Computed values

Compound, Space group, Case, Functional, Remark, Energy of substitution [eV]
Cl6 Cr1 Na3, P-31c, "substitutional selenium on the chlorine site (Se_Cl), on 1 of 24 sublattice sites", r²SCAN+rVV10, doubtful: it includes the strain energy of another functional's geometry, 2.90
Fe2 Pd1 Rh1, P4/mmm, "substitutional lithium on the palladium site (Li_Pd), on 1 of 8 sublattice sites", r2SCAN meta-GGA, doubtful: it includes the strain energy of another functional's geometry, 0.93
YAu2Si2, I4/mmm, "Sb substituting for Si, 1 in 10", PET-OMat-S (machine-learned potential), -, 0.85
Nb1 Se1 Si1, P4/nmm, "substitutional zinc on the silicon site (Zn_Si), on 1 of 8 sublattice sites", r²SCAN+D3(BJ), -, 0.70
In2 Pd3 Zn1, P4/mmm, "substitutional copper on the palladium site (Cu_Pd) (next to 4 In, 6 Pd and 4 Zn), on 1 of 12 sublattice sites", PET-OMat-S (machine-learned potential), -, 1.04
Ag2HgBr2I2, C2, "Cu substituting for Ag (site 1 of 2), 1 in 10", DFT (PBEsol), -, 0.13
calcium metavanadate (CaV2O6), C2/m, "substitutional sulfur on the oxygen site (S_O) (site 1 of 3), on 1 of 36 sublattice sites", r2SCAN meta-GGA, -, 2.80
zirconium germanate (ZrGeO4), I41/a, "substitutional gallium on the zirconium site (Ga_Zr), on 1 of 8 sublattice sites", r2SCAN meta-GGA, -, 9.02
N2 W1 Zr1, P-6m2, "substitutional titanium on the zirconium site (Ti_Zr), on 1 of 8 sublattice sites", PET-OMat-S (machine-learned potential), -, -0.23
Al2 Ga1 N4 Sc1, Cmmm, "substitutional germanium on the gallium site (Ge_Ga), on 1 of 4 sublattice sites", TPSS, doubtful: it includes the strain energy of another functional's geometry, 2.17
As1 Pd2 Te1, P21/c, "substitutional antimony on the arsenic site (Sb_As), on 1 of 8 sublattice sites", BEEF-vdW, doubtful: it includes the strain energy of another functional's geometry, -0.20
Pb3 S2 Te1, C2/c, "substitutional silver on the lead site (Ag_Pb) (site 1 of 2), on 1 of 18 sublattice sites", PET-OMat-S (machine-learned potential), -, 0.96
La1 Ni1 P1, P63/mmc, "substitutional oxygen on the phosphorus site (O_P), on 1 of 12 sublattice sites", HSE06 hybrid DFT, -, 0.44
Ag1 Ba2 Ir1 N1, P4/mmm, "substitutional phosphorus on the nitrogen site (P_N), on 1 of 6 sublattice sites", TM, -, 0.66
Al4 Co1 Cu2 Ru1, P4mm, "substitutional tin on the aluminum site (Sn_Al) (next to 6 Al, 4 Co and 4 Cu), on 1 of 16 sublattice sites", DFT (PBEsol), -, 1.45
Sc4SSe5, C2/m, "P substituting for Se (site 1 of 3), 1 in 15", PET-MAD-S 1.6 (machine-learned potential), -, 1.62